formula	space group	theory	average DOS within approximately ±0.4 eV of the Fermi level [states/eV per atom]	G_VRH [GPa]	Hill-averaged Young's modulus [GPa]	VRH Poisson's ratio	longitudinal wave speed cL in a polycrystal [km/s]	aggregate shear-wave velocity VS [km/s]
lithium magnesium yttrium sulfide Li2MgY3S6	C2/m	HSE06	0.203	40.04	99.39	0.241	5.796	3.385